Calculated properties

Q: What does r2SCAN+rVV10 give for O-covered 4H-SiC(11-20) (bare starting surface, 3.7 O nm⁻²) (1.07 nm² cell) (remark: a lower structure may exist; a rebuilt layer, which a real surface needn't reach; from a provisional projection)?
A: The mean ICOHP for O-Si pairs where the added O binds to 2 Si is -8.45 eV and the mean ICOBI per O–Si bond, added O with 2 Si neighbors is 0.76.